Computed values

| compound | symmetry | theory | onset of direct absorption at 1 per μm [eV] | calculated onset above band gap [eV] | onset of direct absorption at 10 per μm [eV] | direct absorption at 589 nm [per μm] | efficiency of an ideal solar cell 0.5 μm thick by direct absorption [%] |
|---|---|---|---|---|---|---|---|
| LiBiCuO3 | P-1 | r²SCAN shifted to the HSE06 gap | 3.47 | 0.59 | 3.53 | 0.00 | 1.1 |
| C27H26O5S | P1 | r²SCAN+rVV10 shifted to the HSE06 gap | 4.65 | 0.07 | 5.18 | 0.00 | 0.0 |
| Cd1 O5 Si1 Ti1 | C2/c | r²SCAN shifted to the HSE06 gap | 4.39 | 0.20 | 4.71 | 0.00 | 0.0 |
| As2 Mn1 O7 Rb1 | P-1 | r²SCAN+U shifted to the HSE06 gap | 3.33 | 0.30 | 4.45 | 0.00 | 1.8 |
| Be1 Na6 O4 | P6_3mc | r²SCAN shifted to the HSE06 gap | 3.69 | 0.05 | 4.07 | 0.00 | 0.6 |
| C13H15NO3 | P-1 | r²SCAN+rVV10 shifted to the HSE06 gap | 4.24 | 0.05 | 4.30 | 0.00 | 0.0 |
| O7 P2 Zr1 | P2_1/c | r²SCAN shifted to the HSE06 gap | 6.54 | 0.19 | 6.78 | 0.00 | 0.0 |
| F4 Zr1 | P-1 | r²SCAN shifted to the HSE06 gap | 8.12 | 0.37 | 8.60 | 0.00 | 0.0 |